Calculated properties

monoclinic HfO2 in P21/c, In on Hf's site next to Ta on Hf's site, charge +1, spin 1/2, about C1 symmetry, nucleus: Hf with 7 O at 2.04 to 2.23 Å, 2.23 Å from the atom with the most spin; PBEsol on HSE06 geometries (remark: the isotropic part lacks core polarization); isotropic component of the ¹⁷⁷Hf hyperfine tensor: -11.2 MHz; axial part (A∥ − A_iso)/2 of the ¹⁷⁷Hf hyperfine tensor: -0.38 MHz